{"compound": "Y4MgV3O12", "space_group": "P-1", "method": "r2SCAN+U", "critical temperature for antiferromagnetic order [K]": 50, "mean-field ordering temperature [K]": 80, "Θ_CW [K]": 25, "total magnon bandwidth W_mag [meV]": 33, "highest magnon speed [km s⁻¹]": 4.6, "slowest magnon speed [km s⁻¹]": 2.9}
{"compound": "orthorhombic Y7CoS5", "space_group": "Cmcm", "method": "r²SCAN", "average Bader volume of Y [Å3]": 17.3, "average Bader volume of Co [Å3]": 36.6, "average Bader volume of S [Å3]": 26.8}